First-principles data

Formula, Space group, Theory, net spin moment [μB/atom]
Mg2Pd, I4/mcm, r2SCAN, 0.00
GaLuO4Zn, P2/m, r2SCAN, 0.00
NiAs-type TeZr, -, PBE, 0.00
NPV3, Cmcm, r2SCAN, 0.00
LiBaAlSb2, I-4m2, r2SCAN, 0.00
HfMo2, Fd-3m, r2SCAN, 0.00
Ga8P6Se2S, C2221, HSE06, 0.00
La2Te, I4/mmm, r²SCAN+rVV10, 0.00
CaNaNbS4, Pnma, r2SCAN, 0.00
AgKS4Y2, R-3m, r2SCAN, 0.00
BiRb3, P63/mmc, HSE06, 0.00
CCl4I, I4/mmm, r²SCAN+D4, 0.00
Al2Pd3, I4/mmm, vdW-DF-cx, 0.00
BaAg2Te2, C2/m, r2SCAN, 0.00
Cl3Ge2I, P21/m, r²SCAN+rVV10, 0.00
As2BaHf, P63/mmc, r²SCAN+rVV10, 0.00
GeP2PbSe6, P21, r2SCAN, 0.00
AuTe2I, Pmma, r²SCAN+rVV10, 0.00
LuO4Ta, I41/a, r²SCAN+rVV10, 0.00
LiPt2Ti, Fm-3m, r2SCAN, 0.00
Cl6Cs2HgPd, I4/mmm, r²SCAN+rVV10, 0.00
N3NaTi2, I4/mmm, r2SCAN, 0.00
Br3CsGe, P4mm, r²SCAN+rVV10, 0.00
C2CsPdRb, P3m1, r2SCAN, 0.00
AlF4Li, C2/c, r²SCAN+rVV10, 0.00
CuLi2N, P6/mmm, r2SCAN, 0.00
Ca2Cl7Li3, P-1, r²SCAN+rVV10, 0.00
CFe2SiY, Cmcm, r2SCAN, 0.00
As4CaLi4Sr3, P63mc, r²SCAN+rVV10, 0.00
TlBiF4, P4/mmm, r²SCAN+rVV10, 0.00
BeN2Si, Pmc21, r2SCAN, 0.00
AlGaK2Si2, P-4m2, r²SCAN+rVV10, 0.00